Computed values

## ZnAl₁₀O₁₆ in R3m, no. 160
DFT-r2SCAN results
remark: signs depend on the cell's orientation
electronic contribution to the electro-optic coefficient r33: 0.09 pm/V
electronic contribution to the electro-optic coefficient r22: -0.01 pm/V
electronic contribution to the electro-optic coefficient r13: -0.01 pm/V
electronic contribution to the electro-optic coefficient r51: -0.01 pm/V

## Sr₂BiV₃O₁₁ in P1̄, no. 2, hole carriers
HSE06 + SOC results
remark: The holes are so heavy that they may hop rather than move in bands, which the calculation assumes
Seebeck coefficient at 900 K and a carrier concentration of 1e+18 cm⁻³: 737 μV K⁻¹
Seebeck coefficient at 900 K and a carrier concentration of 1e+19 cm⁻³: 539 μV K⁻¹
Seebeck coefficient at 900 K and a carrier concentration of 1e+20 cm⁻³: 339 μV K⁻¹
Seebeck coefficient at 900 K and a carrier concentration of 1e+21 cm⁻³: 133 μV K⁻¹

## AgIn₂AsS₂ in I4̄m2, no. 119
DFT-HSE06 results
high-frequency relative permittivity: 7.56
index of refraction: 2.75
birefringence: 0.104
reflectance R (hν < Eg): 0.218
clamped-ion polarisability: 25.1 Å³ per formula unit

## Ba2NiWO6 in Fm-3m, at 600 K
r2SCAN+U results
lattice thermal conductivity: 3.1 W/m-K
lattice contribution to thermal conductivity in the isotopically pure limit: 3.1 W/m-K
κ_lat (grain size 100 nm): 2.6 W/m-K
thermal diffusivity α (lattice only): 1.1 mm²/s
isochoric heat capacity per unit volume: 2.94 MJ/(m³ K)
anharmonic linewidth/frequency (heat-capacity-weighted, %): 3.2

## Ti₂NbC in C2/m, no. 12
DFT-r2SCAN results
energy below which phonons contribute half of the electrical resistivity at 77 K: 12 meV

## 1T-zirconium diselenide in P3̄m1, no. 164
r2SCAN + SOC results
remark: The undoped crystal's own electrons and holes change the coefficient by 10 μV/K or more up to 10¹⁹ per cm³ at 600 K and up to 10¹⁹ at 900 K, and the second set's often at heavier doping and lower temperature too. Those values hang on the gap, and on giving electrons and holes the same relaxation time. r2SCAN usually makes a gap too narrow. HSE06 gives these bands a gap of 0.80 eV
undoped electrical conductivity over relaxation time at 300 K: 0.00026 ×10¹⁸ per Ω m s
undoped electrical conductivity over relaxation time at 600 K: 0.091 ×10¹⁸ per Ω m s
undoped electrical conductivity over relaxation time at 900 K: 0.84 ×10¹⁸ per Ω m s

## Cd3ZnTe4 in P-43m, Cd 3d core level, reference: cadmium, in space group 194
DFT-r2SCAN results
core-electron binding energy (CEBE) measured from the VB top: 404.64 eV
XPS chemical shift: -0.56 eV
initial-state shift: -1.35 eV
core-hole screening contribution to the binding energy shift: 0.79 eV

## ZnC4O4·2H2O in C2/c
DFT-r2SCAN results
rms displacement of C along the a axis at 298 K: 0.141 Å
rms displacement of C along the b axis at 298 K: 0.148 Å
C c-axis RMS displacement at 298 K: 0.118 Å
rms displacement of O along the a axis at 298 K: 0.150 Å
rms displacement of O along the b axis at 298 K: 0.170 Å
O c-axis RMS displacement at 298 K: 0.142 Å

## Ba₄Sn₃O₁₀ in I4/mmm, no. 139
DFT-r2SCAN results
a-axis thermal pressure coefficient at 300 K: 3.6 MPa/K
b-axis thermal pressure coefficient at 300 K: 3.6 MPa/K
thermal pressure coefficient along the c axis at 300 K: 3.8 MPa/K

## ZnP4 in P41212
HSE06 + SOC results
undoped electrical conductivity over relaxation time at 900 K: 0.0014 ×10¹⁸ per Ω m s

## antifluorite dimagnesium carbide
HSE06 + SOC results
thermoelectric power of the undoped crystal at 900 K: -396 μV K⁻¹

## AgCu₃In₄Te₈ in P1, no. 1, conduction-band electrons
HSE06 + SOC results
peak thermoelectric power factor per relaxation time at 300 K for a thermopower magnitude of 100 μV/K or more: 1.0 ×10¹⁰ W/(m K² s)
peak thermoelectric power factor per relaxation time at 600 K for a thermopower magnitude of 100 μV/K or more: 3.1 ×10¹⁰ W/(m K² s)